When a free-standing (001) slab of polar orthorhombic (Pca21) ZrO2 with 6 cation layers (polar c axis, 1 O replaced by N on the positive surface and as many H⁺ adsorbed on the negative surface per 27 Å² cell) is calculated with r2SCAN+rVV10 (remark: not checked against measurements), the surface stress along the 5.06 Å cell edge (tensile positive) is -0.47 N/m, the surface stress component perpendicular to the 5.06 Å axis (positive in tension) is -1.41 N/m and the magnitude of the surface shear stress along the 5.06 Å cell edge is 0.51 N/m.
When a free-standing (010) film of 6 cation layers cut from polar orthorhombic (Pca21) Hf0.5Zr0.5O2 (polar axis c, Hf and Zr in alternate planes, bare) is calculated with r2SCAN+rVV10 (remark: not checked against measurements), the surface stress along the 5.06 Å cell edge (tensile positive) is -2.21 N/m, the surface stress component perpendicular to the 5.06 Å axis (positive in tension) is 1.13 N/m and the magnitude of the surface shear stress along the 5.06 Å cell edge is 0.08 N/m.